Simulation summary

crystal, system, functional, remark, defect-induced shift in the Si 2p binding energy of the same atom [eV], "Si 2p chemical shift due to initial-state effects, relative to the same atom in the defect-free system [eV]", final-state contribution to the Si 2p core-level shift relative to the same atom without the defect [eV]
SiO2 on (001) silicon (model 2), Si atom (bonded to 2 O at 1.65 to 1.67 Å and 2 Si at 2.33 to 2.45 Å; 4.3 Å from the defect's centre; 0.4 Å into the amorphous SiO2 from the interface) at interstitial H (charge -1; 3.1 Å into the Si from the interface) in a stack, PBEsol ΔSCF on HSE06 geometries, atoms' shifts narrowly missed their lab check; one small model of the interface; the frozen core made Si's shifts 12% too large in test molecules, -0.36, -0.37, 0.01